First-principles data

[PET-OMat-S (machine-learned potential)] NbTbSi in P4/nmm: E_f = -0.63 eV per atom
[r2SCAN-L] ordered Sn0.5Ge0.5P in I-42d: density of states within about 0.2 eV of the Fermi energy = 0.185 states/eV per atom